Computed values

AgZn2InSe4 (space group No. 1), cadmium-for-indium substitution, sublattice concentration 1/4
functional: DFT (PBE)
cell parameter a: 4.128 Å
b: 7.287 Å
lattice parameter c: 7.325 Å
⟨d⟩ from the doped site to its 4 NNs: 2.652 Å
volumetric strain based on volume per atom: -0.506 %

In6Te3Se2S (space group No. 8), sheet, thickness 1 layer
functional: PET-OMat-S+D3(BJ) (machine-learned potential)
heat of formation: -0.31 eV/atom

SnCuO2 (space group P4mm)
functional: PBE+D3(BJ)
cell parameter a: 3.861 Å
lattice parameter c: 4.042 Å

InBiSbAsSeTe5 (space group Pm)
functional: PBE+D3(BJ)
ρ: 6.937 g/cm^3
average nearest-neighbor distance: 2.922 Å
cell parameter a: 7.225 Å
b: 4.205 Å
lattice parameter c: 10.02 Å
lattice parameter β (conventional cell): 103.4 degrees